Q: What does r²SCAN+rVV10 give for the etch step *AlF2 + *O + HF(g) + HF(g) → *AlF2-F + *O-H + HF(g) (HF splitting its H-F bond over AlF2 and O, with a second HF as the proton's relay) on non-crystalline Al2O3 bearing 7.2 fluorine atoms per nm² (Al site, starting bond distances to F/F/O/O = 1.65/1.72/1.79/1.82 Å, 1.11 nm² cell) (remark: one patch of a glass that a learned potential made; one site of one small amorphous model; the surface is metastable, as it has a lower form)?
A: The length of the new Al-F bond in the product is 1.73 Å and the length of the new O-H bond in the product is 1.01 Å.

Q: What does DFT-PBEsol give for the band of the antisymmetric Ti-Cl stretch of Cl bonded to Ru and Ti (one mode per cell) at the reacting site before the step TiCl2* → TiCl* + Cl* (earlier: TiCl4 dissociates at its bond to Cl, then the fragment gives Cl to the face) on Ru(0001) with no preadsorbed species (1.0 nm² supercell) (remark: such values missed their lab check in r2SCAN+rVV10)?
A: The harmonic wavenumber is 380 cm-1.

Task: estimate the r²SCAN on r²SCAN+rVV10 geometries result for a vacuum-separated ZrO2 (011) slab containing 8 cation planes and constructed from the non-centrosymmetric orthorhombic structure (space group Pca2_1) (c-axis polarization, 3 HCl added to each side of the slab, in-plane cell area 38 Å²) (remark: not checked against measurements; includes the effect of the field from its faces' net charge; it may have no barrier to the lower form; only metastable).
Answer: excess energy per surface area (mean of both faces, relative to the crystal and free HCl at 0 K) -0.093 J/m² and energy relative to the bulk monoclinic (P21/c) phase and free HCl at 0 K 22.6 meV per cation

Q: What does r²SCAN-D4/SMD//B3LYP-D4 give for HF-induced splitting of SiH(OH)2-GeH3 (SiGe model cluster) at its Si–Ge bond with H3O⁺ as co-reactant under aqueous conditions (3 more waters included explicitly, 1 mol dm⁻³ etchant with its components already associated, proceeds associatively) (remark: this method missed its lab check; the change with temperature is unreliable; ωB97M-V's barriers for Ge and SiGe are far above those from measured etch rates)?
A: The log10 of the Eyring rate per bond in s⁻¹ (80 °C, 1 mol/L of preassociated etchant) is 0.2.

Q: What does optB88-vdW//rev-vdW-DF2 give for NH2NH* on Cl-precovered Rh(211), 5.6 Cl nm⁻² (1.07 nm² surface supercell) (remark: the same calculation in rev-vdW-DF2 missed its lab check on clean surfaces)?
A: The formation energy (against NH3(g) and H2(g)) is 0.60 eV and the change in adsorption energy from the clean surface (positive if weaker) is 0.29 eV.

Task: estimate the TASK result for an extra oxygen atom in an interstitial position near the SiO2/SiC(11-20) boundary (4H polytype) (3.5 Å inward from interface 1 in amorphous SiO2, bonded to 1 O + 1 Si at q = +1 and to 2 Si at q = -2) (remark: one site in one model; one charge is only metastable; not converged with the cell's size; the same calculation in HSE06 missed its lab check).
Answer: transition level above valence band of 4H-SiC (+1/0) -1.79 eV

Task: estimate the r²SCAN+rVV10//rev-vdW-DF2 result for the reaction SiCl2OC(CH3)(CHC(CH3)(O))* → SiClOC(CH3)(CHC(CH3)(O))* + Cl* on Sc/Si-terminated ScSi(010) (axes c < a < b) (remark: not checked against measurements).
Answer: reaction energy (each species adsorbed separately) -1.25 eV

Q: What does PBEsol on rescaled r²SCAN geometries give for brittle cleavage parallel to the (100) crystallographic plane of BeTe (beryllium telluride) in #216 (cleaved between atomic layers 1.42 Å apart, one surface Be-terminated and the other Te-terminated) (remark: not checked against measurements; may depend on the slab's thickness)?
A: The rigid work of separation (both faces together, unrelaxed) is 3.70 J/m².

Task: estimate the r²SCAN on HSE06 geometries result for the Mg-C pair (MgHf–CO) in m-hafnium oxide (charge 0, spin 1, on the O site with 3 Hf at a mean 2.08 Å, about C1 symmetry, nucleus: O with 3 Hf at 2.13 to 2.18 Å and 1 Mg at 2.29 Å, 2.68 Å from the atom with the most spin) (remark: the ground state is unsure).
Answer: quadrupole coupling eQVzz/h of ¹⁷O 0.90 MHz and net spin on the atom (in its Voronoi cell) 0.043 electrons

Q: What does ωB97M-V/C-PCM//B3LYP-D4 give for aqueous H2O2 + HF oxidation of the Si–H bond of SiH3-H (one-step oxidation mechanism, with 3 additional explicit waters, etchant as a preformed complex at 1 M) (remark: this method missed its lab check; the change with temperature is unreliable)?
A: The log10 of the Eyring rate per bond in s⁻¹ (80 °C, 1 mol/L of preassociated etchant) is -9.5.

Task: estimate the DFT-HSE06 result for H interstitial (H_i) near the interface, o-Hf0.5Zr0.5O2(100) on a-Al2O3 (z = 3.6 Å into a-Al2O3 (z = 0 at interface 1), nearest bonded atoms 1 O at q = +1 and 2 Al at q = -1) (remark: one site in one model; one charge is only metastable; includes a wider rearrangement of the stack; this method missed its lab check).
Answer: transition level above valence band of orthorhombic Hf0.5Zr0.5O2 (+1/0) 5.66 eV, transition level below conduction band of orthorhombic Hf0.5Zr0.5O2 (+1/0) -0.09 eV, transition level above valence band of amorphous Al2O3 (+1/0) 5.20 eV and transition level below conduction band of amorphous Al2O3 (+1/0) 0.24 eV

Q: What does TASK give for a normal Ge–Ge bond close to the interface between a nitrided GeO2 film and a (001)-oriented Ge substrate (0.1 Å from interface 2 in a-GeO2, coordinated by 3 Ge and 1 O) (remark: one site in one model; not converged with the cell's size; the same calculation in HSE06 missed its lab check)?
A: The effective correlation energy U (charge -1) is -1.38 eV.

Task: estimate the ωB97M-V/SMD//B3LYP-D4 with no outer waters and a literature proton hydration energy result for the aqueous [TiCl3(H2O)3]⁺/[TiCl3(H2O)3] redox couple (remark: this method missed its lab check; the method's mean absolute error on like measurements is 0.49 V).
Answer: standard reduction potential vs SHE 1.21 V

Task: estimate the DFT-PBEsol result for the band of the Si-O stretch of O bonded to Mg and Si (one mode per cell) at the reacting site after the step Mg-O-H* + Hf(NMe2)4 → Mg-O-Hf(NMe2)3* + HNMe2 (earlier: MgCp2 binds at O-H and loses Cp as CpH, then H2O replaces the grafted group's Cp with OH, releasing CpH) on α-cristobalite SiO2(101) slab bearing 4.9 single silanols (≡Si-OH) per square nanometer of surface (1.6 nm² supercell) (remark: not checked against measurements; the product may have lower forms; rough, from few k-points).
Answer: infrared intensity (per cell, summed over both in-plane directions) 160 km/mol

Q: What does optB88-vdW//rev-vdW-DF2 give for SiCl4 on CoSi(100) (Co/Si termination) precovered by N,N′-dimethylacetamidinate at 3.2 per nm² (1.56 nm² cell, Me-amd: N,N'-dimethylacetamidinate) (remark: the same calculation in rev-vdW-DF2 missed its lab check on clean surfaces; the layer has a lower arrangement that the search missed)?
A: The adsorption energy (negative if bound) is -0.65 eV.

Q: What does DFT-HSE06 give for a Pb dopant on a Cd site (PbCd) in zinc-blende cadmium sulfide in #216 (remark: spin-orbit coupling matters here, and is left out)?
A: The transition level above valence band (+2/+1) is 0.51 eV, the transition level below conduction band (+2/+1) is 1.59 eV, the transition level above valence band (+1/0) is 0.89 eV and the transition level below conduction band (+1/0) is 1.22 eV.

Task: estimate the DD-r²SCAN result for the F-vacancy pair (F(i)–V(In)) in c-indium oxide (6-fold O-coordinated In site, mean distance 2.19 Å, total magnetic moment 2 μB for q = 0 and 1 μB for q = -1) (remark: the same atoms are lower as another defect; one charge is never the lowest (negative U); the host also self-traps holes; such values missed their lab check).
Answer: emission width at 0 K (hole capture at charge -1) 0.47 eV

Q: What does one-shot HSE06 on r²SCAN+rVV10 orbitals and geometries give for a vacuum-separated ZrO2 (100) slab containing 6 cation planes and constructed from the non-centrosymmetric orthorhombic structure (space group Pca2_1) (polarization axis c, 1×2 in-plane supercell, no surface passivation, 2 Zr replaced by Sc plus 1 O vacancy per 51 Å², substitution one cation layer below the outermost) (remark: the same calculation in r2SCAN+rVV10 missed its lab check; includes a move of the O vacancy to the surface; includes a rearrangement of a face with the dopants in the middle)?
A: The segregation energy from the film's middle (negative if favorable) is -0.159 eV per Sc.

Task: estimate the DFT-r2SCAN result for an O atom (bonded to 2 Ga and 1 Zn; 3.24 Å from the defect) at an O vacancy with one H 4.0 Å away (charge -1; as H on metal; the missing O was bonded to 2 In and 1 Ga; the metals nearest to the vacant site are Zn at 1.7 Å, In at 2.0 Å, In at 2.5 Å, Zn at 3.0 Å and Ga at 3.5 Å) in amorphous InGaZnO4 quenched at 270 K/ps (remark: such values missed their lab check; a learned potential made the glass; it may ionize in a larger cell; metals trap two of the electrons, and in HSE06 such forms are almost never as stable as charge +1).
Answer: quadrupole coupling C_Q of ¹⁷O 5.40 MHz and field-gradient asymmetry η 0.22

Task: estimate the LAK result for La on Ti's site in a stack of amorphous HfO2 between TiN(001) electrodes with 5.2 more O per nm² (1.2 Å from the electrode's outer plane at interface 1, at a site bonded to 5 N + 1 O, 8.6×10¹³ per cm²) (remark: one site in one model; includes a wider rearrangement of the stack; not checked against measurements).
Answer: formation energy at the electrode's Fermi level (against double hcp La and hcp Ti) -0.06 eV

Q: What does DFT-r2SCAN give for an O atom (neighbours Ga at 1.90 Å (which has 5 O), In at 2.06 Å (5 O), In at 2.12 Å (6 O); 2.75 Å from the defect) at interstitial H (charge -1; as H on metal; nearest metals In at 1.8 Å, In at 2.0 Å, Ga at 2.9 Å, In at 3.1 Å and In at 3.3 Å) in amorphous In-Ga mixed oxide with a molar In-to-Ga ratio of 3:1 (remark: such values missed their lab check; a learned potential made the glass; usually not the lowest form at this charge)?
A: The quadrupole coupling C_Q of ¹⁷O is 4.18 MHz and the field-gradient asymmetry η is 0.73.

Task: estimate the r²SCAN-D4/SMD//B3LYP-D4 result for the aqueous-phase H2O2/HCl oxidation of the Si–Si bond in a SiH(OH)2-SiH3 cluster representing silicon (stepwise oxidation mechanism, with 3 additional explicit waters, etchant as a preformed complex at 1 M) (remark: this method missed its lab check).
Answer: Gibbs energy of the reactant complex relative to the separated reactants (25 °C) 3.4 kJ/mol, Gibbs energy of the first transition state relative to the separated reactants (Si-O forms and 2 H transfers, 25 °C) 46.8 kJ/mol, Gibbs energy of the intermediate relative to the separated reactants (adduct, 25 °C) 33.9 kJ/mol, Gibbs energy of the second transition state relative to the separated reactants (Si-O forms, Si-Si breaks, O-O breaks and H transfer, 25 °C) 43.5 kJ/mol and Gibbs energy of the product complex relative to the separated reactants (25 °C) -541.4 kJ/mol

Task: estimate the PBEsol ΔSCF on r²SCAN+rVV10 geometries result for a C atom (in C13H17HfO; bonded to 3 H and C; one of 2 alike) of reacted Hf(MeCp)2Me(OMe) (split into C13H17HfO (on O) and CH3 (on Cu)) on bare Cu2O(111) (coverage 0.81 per nm²) (remark: its lab check passed, but had no case like this; another termination may be more stable; the surface is metastable, as it has a lower form; includes a rearrangement of the slab; other products may be lower).
Answer: core-level C 1s binding energy (from the vacuum level of the adsorbate-free surface, calibrated to one measured line) 290.08 eV

Task: estimate the rev-vdW-DF2 result for SiH3N(CH3)2 adsorbed at 3.8 N(CH3)2 nm⁻² precoverage on the Ni-terminated δ-Ni2Si(100) surface (axes b<a<c) (1.05 nm² surface supercell) (remark: a rough estimate, and no saddle; the path's top lies elsewhere).
Answer: energy to press the molecule through the layer, relative to the gas 0.40 eV

Q: What does DFT-r2SCAN give for a Cd interstitial defect (Cd(i)) in Ti2AlN in #194 (remark: not checked against measurements; it pushes an atom of Al off its site)?
A: The solution energy (against bulk Cd) is 3.07 eV.

Task: estimate the DFT (LDA) result for a bilayer of HfSSe (S-Hf-Se from the bottom) on HfSSe (Se-Hf-S from the bottom) sliding from AcB CbA to AcB AcB stacking (sites lettered from the bottom, anions in capitals) (remark: not checked against measurements; the LDA lacks long-range dispersion).
Answer: interlayer binding energy (in AcB AcB stacking) 11.88 meV/Å²

Q: What does r²SCAN on HSE06 geometries give for the N-Al pair (NO–AlY) in C-type yttrium oxide (charge 0, spin 1/2, on the Y site with 6 O at a mean 2.28 Å, about C1 symmetry, nucleus: Y with 5 O at 2.17 to 2.36 Å and 1 N at 2.56 Å, 2.56 Å from the atom with the most spin)?
A: The net spin on the atom (in its Voronoi cell) is 0.021 electrons.

Q: What does r²SCAN ΔSCF give for the vacancy-Y pair (VSn–YSn) in α-tin monoxide (charge -1, atom: Y with 5 O at 2.18 to 2.28 Å, part of the defect) (remark: such values missed their lab check, which had only other elements; less sure, as charge may have moved towards the hole)?
A: The core-level Y 3d binding-energy shift (relative to Y on Sn's site at charge +1) is -0.74 eV and the final-state (screening) part of the Y 3d shift (relative to Y on Sn's site at charge +1) is 0.26 eV.

Task: estimate the LAK with a full core hole on r²SCAN geometries result for an O atom (neighbours Ga at 1.90 Å (which has 5 O), In at 2.04 Å (6 O), In at 2.07 Å (5 O); 3.62 Å from the defect) at an O vacancy (charge 0; the missing O was bonded to 1 In and 2 Ga; nearest metals Ga at 1.4 Å, Ga at 2.0 Å, In at 2.1 Å, Ga at 3.4 Å and Ga at 3.4 Å) in amorphous In-Ga mixed oxide with a molar In-to-Ga ratio of 1:2 (broadening = 1 eV, energy calibrated to expt. ZnO peak) (remark: not checked against measurements; a learned potential made the glass).
Answer: peak cross-section of the O K-edge absorption (1st of 2 peaks) 0.69 Mb and peak cross-section of the O K-edge absorption (2nd of 2 peaks) 1.07 Mb

Task: estimate the DFT-r2SCAN result for N on O's site with added F near the interface of amorphous HfO2 on amorphous In2O3 (2.3 Å into the amorphous In2O3 from interface 1) (remark: one site in one model; includes a wider rearrangement of the stack; not checked against measurements).
Answer: binding energy (positive if bound) relative to interstitial F 5.8 Å into the amorphous In2O3 (Fermi level at mid-gap of amorphous In2O3) 1.79 eV and binding energy (positive if bound) relative to interstitial F 5.8 Å into the amorphous In2O3 (Fermi level at the CBM of amorphous In2O3) 1.74 eV

Task: estimate the DFT-r2SCAN result for a Ga atom (bonded to 4 O; 3.86 Å from the defect) at an O vacancy (charge +2; the missing O was bonded to 1 Ga and 2 Zn; nearest metals Zn at 1.9 Å, Ga at 2.4 Å, Zn at 2.4 Å, Ga at 2.7 Å and Zn at 2.8 Å) in amorphous Ga-Zn oxide (Ga:Zn = 1:1) (remark: not checked against measurements; a learned potential made the glass; without the cell's charged background, about 0.2 eV higher per unit of positive charge; with the core hole its sign may differ).
Answer: initial-state Ga 1s binding-energy shift (relative to its element's mean in the defect-free film) 0.20 eV and initial-state Ga 1s binding-energy shift (relative to the same atom without the defect) 0.34 eV

Task: estimate the DFT-r2SCAN result for a Zn atom (bonded to 4 O; to 5 O without the defect; 3.89 Å from the defect) at an O vacancy (charge +2; the missing O was bonded to 1 Ga and 3 Zn; nearest metals Ga at 2.1 Å, Zn at 2.3 Å, Zn at 2.4 Å, Zn at 2.5 Å and Zn at 3.2 Å) in amorphous Ga-Zn mixed oxide with a molar Ga-to-Zn ratio of 1:2 (remark: not checked against measurements; a learned potential made the glass; without the cell's charged background, about 0.2 eV higher per unit of positive charge; with the core hole its sign may differ).
Answer: initial-state Zn 1s binding-energy shift (relative to its element's mean in the defect-free film) 0.11 eV and initial-state Zn 1s binding-energy shift (relative to the same atom without the defect) 0.59 eV